First-principles data

Q: What does r²SCAN with HSE06 band edges give for N on O's site in Mg4Sb2O9 in P-3c1 (site 6f at 0.29 0 0.25)?
A: The zero-phonon line (ZPL) for hole capture at q = -1 is 2.60 eV, the relaxation energy for hole capture in charge state -1 is 1.04 eV, the mean phonon energy ħω for hole capture at q = -1 is 61 meV, the lower-bound Huang-Rhys factor for capture of a hole by the defect with charge -1 is 17.1, the classical nonradiative hole-trapping barrier (defect charge -1 before capture) is 0.58 eV and the PL peak position for radiative hole capture by the -1 charge state is 1.56 eV.

Task: estimate the r²SCAN result for the (100) surface of ScHf2Fe3 in P4/mmm (ending in half a plane of Fe over ScHf2).
Answer: mean tensile surface stress (τ11 + τ22)/2 0.7 N/m

Task: estimate the r²SCAN+rVV10 result for a neutral lattice vacancy in Bi-I (μ_Bi at the Bi-rich limit).
Answer: ΔEf without atomic relaxation 1.75 eV

Q: What does r²SCAN with HSE06 band edges give for Be3ZnTe4 in P-43m?
A: The p-type Fermi-level pinning energy relative to the valence band maximum is -0.77 eV and the n-type Fermi-level limit below the conduction band edge is 0.82 eV.